Computed values

When TiFe2In [P4/mmm] (spins up-up-down-down) is calculated with GGA-PBEsol, the calculated energy band gap is 0.00 eV.

We ran HISS on Pt10GaPb [No. 47] and found that its calculated energy band gap is 0.00 eV.

We ran HSE06 on Ag4Co [No. 72] and found that its calculated energy band gap is 0.00 eV.

When In3PbBi [No. 11] is calculated with HSE06, the calculated energy band gap is 0.00 eV.

We ran HSE06 on Na3AlF6 [No. 139] and found that its calculated energy band gap is 7.37 eV.

When GePbC2 [P3m1] is calculated with rev-vdW-DF2, the calculated energy band gap is 0.00 eV.

We ran mBJ on CaC2 [I4/mmm] and found that its calculated energy band gap is 2.59 eV.

When Au4S3 [No. 141] is calculated with SOGGA, the calculated energy band gap is 0.00 eV.

We ran WC on W5Mo7 [P2/m] and found that its calculated energy band gap is 0.00 eV.

We ran MVS on BeCdHgSe3 [No. 156] ((0001) biaxial strain, ε = +0.5%) and found that its calculated energy band gap is 1.69 eV.

When Zr2NiAu [No. 26] is calculated with r²SCAN, the calculated energy band gap is 0.00 eV.

When Au2SbSe [R-3m] is calculated with HSE06, the calculated energy band gap is 0.00 eV.

We ran HSE06 on Ta2Nb2Ni5 [Immm] and found that its calculated energy band gap is 0.00 eV.

We ran r²SCAN on Ga3AlBN5 [No. 160] and found that its calculated energy band gap is 2.89 eV.

When MoTlOCl4 [No. 5] is calculated with r²SCAN, the calculated energy band gap is 0.72 eV.

When HfNbZn6 [P4/mmm] is calculated with HSE06, the calculated energy band gap is 0.00 eV.

When ZrGe4SiN8 [No. 82] is calculated with RS-DDH, the calculated energy band gap is 3.29 eV.

We ran PBEsol+DMFT on TiWCSi [No. 160] ((0001) biaxial strain, ε = +2.4%) and found that its calculated energy band gap is 0.00 eV.

When Ni5InP [P4/mmm] is calculated with HSE06, the calculated energy band gap is 0.00 eV.

We ran HISS on Mg2C3 [No. 12] and found that its calculated energy band gap is 2.65 eV.

We ran GGA-PBEsol on La2Ru2Al2C [No. 12] and found that its calculated energy band gap is 0.00 eV.

When UCd2P2O10 [No. 12] is calculated with GGA-PBEsol, the calculated energy band gap is 1.68 eV.

When PbHgSe2 [No. 62] is calculated with HSE06, the calculated energy band gap is 1.31 eV.

In the lab, Ru2Ge3 (tetragonal high-temperature phase, P-4c2) shows a band gap of 0.34 eV (high-temperature phase, gap derived from resistivity, resistivity vs temperature). When Ru2Ge3 [R-3c] is calculated with HSE06, the calculated energy band gap is 0.91 eV.